Calculated properties

ditin trioxide in P2₁/c, -2.25% biaxial strain in the (001) plane | DFT (r2SCAN) | longest Sn–neighbour distance in the first coordination sphere: 2.238 Å | strain component in the direction normal to (001): 1.804 %
Sr₂PbSnO₆ in P2₁/c, at 4 GPa | hybrid DFT (HSE06) | longest Sn–neighbour distance in the first coordination sphere: 2.053 Å | ΔV/V: -2.564 %
alpha-stannous sulfide in Pnma, at 3 GPa | DFT (r2SCAN) | longest Sn–neighbour distance in the first coordination sphere: 2.638 Å | ΔV/V: -8.550 %
SnSi₄C in Imm2 | DFT (r2SCAN) | longest Sn–neighbour distance in the first coordination sphere: 2.261 Å
Sr2SnO2SeS in Cm, -0.5% biaxial strain in the (100) plane | DFT (r2SCAN) | longest Sn–neighbour distance in the first coordination sphere: 1.986 Å | strain component in the direction normal to (100): 0.310 %
SnTaNbO₆ in Cm, +1% biaxial strain in the (001) plane | hybrid DFT (HSE06) (remark: doubtful: two programs disagree under PBEsol) | longest Sn–neighbour distance in the first coordination sphere: 2.960 Å
ordered LaSn₀.₂₅Ge₀.₇₅ in Cm, -2% biaxial strain in the (010) plane | DFT (r2SCAN) | longest Sn–neighbour distance in the first coordination sphere: 2.858 Å | strain component in the direction normal to (010): 1.496 %
SnGe3S4 in Pm, +2.4% biaxial strain in the (001) plane | r²SCAN+rVV10 | longest Sn–neighbour distance in the first coordination sphere: 2.642 Å | strain component in the direction normal to (001): -1.446 %
Sn₂Si₃C₃ in Pm, +1% biaxial strain in the (100) plane | DFT (r2SCAN) | longest Sn–neighbour distance in the first coordination sphere: 3.397 Å | strain component in the direction normal to (100): -0.599 %
SnGeSTe in Pm, -0.5% biaxial strain in the (100) plane | DFT (PBEsol) | longest Sn–neighbour distance in the first coordination sphere: 3.135 Å | strain component in the direction normal to (100): 0.383 %
CuAgHgSnSe2Te2 in C2, +0.8% biaxial strain in the (010) plane | DFT (r2SCAN) | longest Sn–neighbour distance in the first coordination sphere: 2.786 Å | strain component in the direction normal to (010): -1.138 %
PbCdSn₂Se₄ in Pmmm | DFT (r2SCAN) | longest Sn–neighbour distance in the first coordination sphere: 3.020 Å
ottemannite ditin trisulfide | r²SCAN+rVV10 | longest Sn–neighbour distance in the first coordination sphere: 3.407 Å
Cu4SnSiS6 in Cm, -2.4% biaxial strain in the (001) plane | hybrid DFT (HSE06) | longest Sn–neighbour distance in the first coordination sphere: 2.512 Å | strain component in the direction normal to (001): 1.533 %
IrSnTe4 in C2/m, +3% uniaxial strain along [001] | DFT (r2SCAN) | longest Sn–neighbour distance in the first coordination sphere: 2.989 Å | average Poisson strain: -0.953 %
ε-Cu₃Sn in Pmmn, -0.8% biaxial strain in the (001) plane | DFT (r2SCAN) | longest Sn–neighbour distance in the first coordination sphere: 2.773 Å | strain component in the direction normal to (001): 1.103 %